Simulation summary

smirnite (Bi2O5Te)
functional: r2SCAN+rVV10
hole polaron level above the VBM: 0.93 eV
EST(h⁺): 0.30 eV

BaGa2GeS6 (space group P1)
functional: r²SCAN
hole polaron level above the VBM: 1.15 eV
EST(h⁺): 0.407 eV

CuMg2InS4 (space group I-42m)
functional: r²SCAN
hole polaron level above the VBM: 0.22 eV
EST(h⁺): 0.06 eV

ZrNa2SiO5 (space group P2_1/c)
functional: r²SCAN
hole polaron level above the VBM: 2.36 eV
EST(h⁺): 0.925 eV

Ba5SrO6 (space group C2/m)
functional: r²SCAN
hole polaron level above the VBM: 0.85 eV
EST(h⁺): 0.25 eV
depth of the self-trapped hole level on O: 0.85 eV

ZnK2Ge2O6 (space group C222_1)
functional: r²SCAN
hole polaron level above the VBM: 2.19 eV
EST(h⁺): 0.763 eV

α-alumina
functional: r²SCAN
hole polaron level above the VBM: 2.37 eV
EST(h⁺): 0.806 eV

La2B4O9 (space group P-1)
functional: r²SCAN
hole polaron level above the VBM: 2.21 eV
EST(h⁺): 0.913 eV

Ca2Pb3O8 (space group C2/m)
functional: r²SCAN
hole polaron level above the VBM: 1.47 eV
EST(h⁺): 0.594 eV

clinopyroxene-type lithium metavanadate
functional: r2SCAN+rVV10
hole polaron level above the VBM: 2.24 eV
EST(h⁺): 0.895 eV

Hf3O3N2 (space group Cmcm)
functional: r²SCAN
hole polaron level above the VBM: 0.73 eV
EST(h⁺): 0.16 eV

Y2O4 (space group C2/m)
functional: r²SCAN
hole polaron level above the VBM: 2.07 eV
EST(h⁺): 0.814 eV

Hf3CeO8 (space group P1)
functional: r²SCAN
hole polaron level above the VBM: 1.48 eV
EST(h⁺): 0.567 eV

Cd3TeO6 (space group P21/c)
functional: r²SCAN
hole polaron level above the VBM: 1.14 eV
EST(h⁺): 0.33 eV

scheelite-type barium tungstate (space group I4_1/a)
functional: r²SCAN
hole polaron level above the VBM: 2.28 eV
EST(h⁺): 0.597 eV

TeSeO4 (space group Cc)
functional: r2SCAN+rVV10
hole polaron level above the VBM: 1.30 eV
EST(h⁺): 0.47 eV

BiLiP4O12 (space group C2/c)
functional: r²SCAN
hole polaron level above the VBM: 2.73 eV
EST(h⁺): 1.021 eV

PrVO4 (space group I41/amd)
functional: r²SCAN
hole polaron level above the VBM: 0.91 eV
EST(h⁺): 0.40 eV

Cs2SiS3 (space group C2/m)
functional: r²SCAN
hole polaron level above the VBM: 1.46 eV
EST(h⁺): 0.52 eV

α-quartz-type GaAsO4 (space group P3121)
functional: r²SCAN
hole polaron level above the VBM: 2.17 eV
EST(h⁺): 0.88 eV

orthorhombic bismuth tantalate
functional: r²SCAN
hole polaron level above the VBM: 1.54 eV
EST(h⁺): 0.424 eV

Zr3Mg2O8 (space group C2/m)
functional: r²SCAN
hole polaron level above the VBM: 2.51 eV
EST(h⁺): 0.852 eV

C4H10ONBr (space group P2_1/c)
functional: r2SCAN+rVV10
hole polaron level above the VBM: 1.99 eV
EST(h⁺): 0.757 eV

Ra3SiO5 (space group I4/mcm)
functional: r²SCAN
hole polaron level above the VBM: 1.25 eV
EST(h⁺): 0.49 eV
depth of the self-trapped hole level on O: 1.25 eV

Ba4OF6 (space group P42/nmc)
functional: r²SCAN
hole polaron level above the VBM: 2.26 eV
EST(h⁺): 1.086 eV

MoMg3O6 (space group R3)
functional: r²SCAN
hole polaron level above the VBM: 2.09 eV
EST(h⁺): 0.90 eV

lanthanum tantalate (space group Cmc2_1)
functional: r²SCAN
hole polaron level above the VBM: 2.09 eV
EST(h⁺): 0.667 eV

NbK3S4 (space group Pnma)
functional: r2SCAN+rVV10
hole polaron level above the VBM: 0.78 eV
EST(h⁺): 0.168 eV

V2Te2O9 (space group Fdd2)
functional: r2SCAN+rVV10
hole polaron level above the VBM: 0.97 eV
EST(h⁺): 0.26 eV

Ga2Zn2O5 (space group R3m)
functional: r²SCAN
hole polaron level above the VBM: 1.07 eV
EST(h⁺): 0.34 eV

MgBi4O9 (space group P2/c)
functional: r²SCAN
hole polaron level above the VBM: 0.75 eV
EST(h⁺): 0.261 eV

Ge7F16 (space group Cc)
functional: r2SCAN+rVV10
hole polaron level above the VBM: 3.75 eV
EST(h⁺): 1.689 eV